optB88-vdW run on SnCN2 (R-3m) finished: calculated minimum vertical band gap = 1.543 eV